Calculations on Mg6SnO8 [Fm-3m, no. 225] with HSE06 yield a calculated band-gap energy of 5.57 eV.
Calculations on AlPSe4 [I-4, no. 82] (cell parameters taken from AlPS4) with HSE06 yield a calculated band-gap energy of 1.65 eV.
With HSEsol, we obtain for TaTi2SiC4 [P3m1, no. 156] (uniaxial strain ε = -1.6% along [0001]) a calculated band-gap energy of 0.00 eV.
With PBEsol, we obtain for BaPd2P4 [I4/mmm, no. 139] a calculated band-gap energy of 0.00 eV.